Simulation summary

crystal & space group & case & functional & E$_{form}$ of a 5 nm particle from MLFF-relaxed slabs not re-relaxed in DFT [eV per atom] \\
\hline
ZnSb$_2$O$_4$ & P4$_2$/mbc & - & r2SCAN+rVV10, with faces that a learned potential relaxed and DFT didn't & -1.451 \\
BaMgGa2 & I41/amd & face: (0 0 1) & r2SCAN+rVV10, with faces that a learned potential relaxed and DFT didn't & -0.088 \\
CsSc$_2$Te$_2$ & I4/mmm & face: (0 0 1) & r2SCAN, with faces that a learned potential relaxed and DFT didn't & -0.985 \\
Pr$_2$AlO$_3$N & I4mm & - & r2SCAN, with faces that a learned potential relaxed and DFT didn't & -2.814 \\
MgCu4Sn & F-43m & face: (1 0 0) & r2SCAN, with faces that a learned potential relaxed and DFT didn't & 0.044 \\
NaSn$_2$Sb$_2$ & R$\bar{3}$m & - & r2SCAN, with faces that a learned potential relaxed and DFT didn't & -0.073 \\
Ta$_3$Re & Fm$\bar{3}$m & - & PBEsol, with faces that a learned potential relaxed and DFT didn't & 0.218 \\
TaO2F & P4/mmm & - & r2SCAN, with faces that a learned potential relaxed and DFT didn't & -3.155 \\
BaSr$_4$Zn$_2$TiN$_6$ & P4/nmm & - & r2SCAN, with faces that a learned potential relaxed and DFT didn't & -0.826 \\
Rb$_2$SnTe$_3$ & C2/m & - & r2SCAN+rVV10, with faces that a learned potential relaxed and DFT didn't & -0.749 \\
Cu$_3$Ta$_7$O$_{19}$ & P6$_3$/m & - & PBEsol, with faces that a learned potential relaxed and DFT didn't & -2.348 \\
Ir2Zn2B & P4/mbm & face: (0 0 1) & PBEsol, with faces that a learned potential relaxed and DFT didn't & -0.009 \\
PbS & R$\bar{3}$m & - & rev-vdW-DF2, with faces that a learned potential relaxed and DFT didn't & -0.468 \\
LiAsTeO6 & P-31c & face: (0 0 1) & r2SCAN, with faces that a learned potential relaxed and DFT didn't & -1.297 \\
V$_{11}$O$_{17}$ & R$\bar{3}$m & - & r2SCAN, with faces that a learned potential relaxed and DFT didn't & -2.459 \\
SrH2Te2O8 & C2/c & - & r2SCAN, with faces that a learned potential relaxed and DFT didn't & -1.335 \\
corundum-type In$_2$O$_3$ & R$\bar{3}$c & - & r2SCAN+rVV10, with faces that a learned potential relaxed and DFT didn't & -1.734 \\
Ti$_4$In$_2$C$_3$ & P$\bar{3}$m1 & - & r2SCAN, with faces that a learned potential relaxed and DFT didn't & -0.602 \\
Ni$_7$Te & I4/m & - & r2SCAN, with faces that a learned potential relaxed and DFT didn't & 0.174 \\
LiZr$_{30}$Ge$_8$N$_{10}$Te$_4$ & P2/m & - & r2SCAN, with faces that a learned potential relaxed and DFT didn't & -1.112 \\
Zr$_6$GeN$_2$Te & Pmmn & - & r2SCAN, with faces that a learned potential relaxed and DFT didn't & -1.009 \\
La$_3$Mg$_3$HfTaO$_{12}$ & Ia$\bar{3}$ & - & r2SCAN, with faces that a learned potential relaxed and DFT didn't & -3.296 \\
orthorhombic LaScO$_3$ & - & - & PBEsol, with faces that a learned potential relaxed and DFT didn't & -3.448 \\
ZrCu$_5$ & F$\bar{4}$3m & face: (1 0 0) & r2SCAN, with faces that a learned potential relaxed and DFT didn't & 0.070 \\